DFT results

## FZr (R-3m)
r2SCAN+rVV10 results
ωp: 1.55 eV
vF,rms: 2.62 ×10⁵ m/s
bulk resistivity × electron mean free path: 59.1 ×10⁻¹⁶ Ω m²
lowest free-carrier plasma energy: 0.76 eV
largest principal plasma frequency: 1.83 eV
ρλ product along the best axis: 46.0 ×10⁻¹⁶ Ω m²

## Cu2SnZr2 (Cmmm)
r2SCAN meta-GGA results
ωp: 3.98 eV
vF,rms: 3.86 ×10⁵ m/s
bulk resistivity × electron mean free path: 12.8 ×10⁻¹⁶ Ω m²
lowest free-carrier plasma energy: 3.30 eV
largest principal plasma frequency: 4.83 eV
ρλ product along the best axis: 8.88 ×10⁻¹⁶ Ω m²